Computed values

Within WC, orthorhombic FeZr₄N₂ (space group Cmcm) (NM calculation) is found to have a theoretical band gap of 0.00 eV. Within BEEF-vdW, monoclinic VTiHfSe₆ (space group Cm) (uniaxial [010] strain of -1.5%) is found to have a density of states within about 0.2 eV of the Fermi level of 0.477 states/eV per atom, a spin polarisation near the Fermi level of 75.98 %, a largest spin moment on one atom of 1.263 μB, an energy relative to the unstrained cell of 1.653 meV/atom and a uniaxial stress, positive in tension of -1.401 GPa. tetragonal BiSnAu₈Ba₄As₆ (space group I-42m) was studied in GGA-PBEsol, where its volume equals 23.7 Å³ per atom. Within r²SCAN, monoclinic Ti₂PbBaO₆ (space group Cm) is found to have a formation energy of -3.01 eV per atom.